Simulation summary

formula; case; functional; remark; EA [eV]
GeSb₂STe₃; sheet, +1.5% in-plane uniaxial strain perpendicular to the shortest lattice vector; DFT-PBEsol; doubtful; 4.56
TiSnF8; sheet, +2% biaxial strain in its plane; LAK; -; 6.83
Bi₂Se₃; sheet; revTPSS; -; 5.04
HfS₂; sheet; DFT-r2SCAN; -; 5.03
Si₃H; sheet, both in-plane lattice constants changed by -2%; BLYP; -; 3.24
GeBi₂Se₂Te₂; sheet; HSE06@PBE; doubtful; 3.99
WSSe; sheet, both in-plane lattice constants changed by +1.6%; LAK; doubtful; 3.76
PtPbSe₄; sheet, cell parameters taken from SnPtSe₄; DFT-r2SCAN; -; 5.39
InI₃; sheet; DFT-r2SCAN; -; 4.46
Bi₂PbTe₄; sheet; PBEsol+SOC; -; 4.92
GeSnI₄; sheet; PBE+D3(BJ); -; 3.97
Sb2Te3; sheet; DFT-PBE; -; 4.35
Zr₄Se₄TeS₃; sheet; DFT-PBEsol; doubtful; 5.26
SnGeSe₄; sheet; PBE+D3; -; 5.56
GeS; sheet, both in-plane lattice constants changed by -2%; DFT-PBE; -; 3.41
CdMgCl₄; sheet; DFT-PBEsol; -; 3.59
GaTe; sheet, on the lattice of GaSe; HSEsol; -; 3.41
HfPt2SSe5; sheet, -1% uniaxial strain along a shortest lattice vector; DFT-PBE; doubtful; 4.73
BiSb₃S₆; sheet, ε_yy = +2%, other strain components zero, y in-plane and ⊥ shortest lattice vector; DFT-PBE; doubtful; 3.84
MoS₂; sheet, both in-plane lattice constants changed by +4.5%; DFT-PBE; -; 4.95
InS; sheet, cell parameters taken from InSe; HSE06@PBE; -; 4.95
Mo₂W₂S₇Se; sheet; DFT-PBE; doubtful; 3.99
InSbSe₃; sheet, cell parameters taken from BiSbSe₃; DFT-HSE06; doubtful; 4.62
Mg₂SiSe₆S; sheet, both in-plane lattice constants changed by +1.5%; DFT-PBE; doubtful: the cells may differ in a second way, such as a distortion that only some of them made, so their differences needn't come from the stated change; 5.24